Calculated properties

We ran LAK on r²SCAN geometries on an O atom (neighbours Ga at 1.88 Å (which has 4 O), Zn at 2.04 Å (4 O), In at 2.11 Å (5 O), Zn at 2.37 Å (4 O); 2.05 Å from the defect) at an O vacancy (charge +2; the missing O was bonded to 2 In and 2 Zn; nearest metals Zn at 2.1 Å, In at 2.3 Å, In at 2.4 Å, Zn at 2.6 Å and Ga at 3.2 Å) in amorphous InGaZnO4 (remark: such values missed their lab check; a learned potential made the glass; the sign means little, as η is near 1) and found that its ¹⁷O NMR quadrupolar coupling parameter C_Q is 3.26 MHz and its asymmetry parameter η of the electric field gradient tensor is 0.91.